ωB97X-D3(BJ) run on gas-phase addition Mo((CH3)3CN)2Cl2 + H2 → MoH((CH3)3CNH)((CH3)3CN)Cl2 finished: Hirshfeld partial charge on Mo in the reaction product = 0.66 e